r2SCAN+D4 run on monoclinic NbI₃F₂ (P2₁/m) finished: mean atomic volume = 32 Å³/atom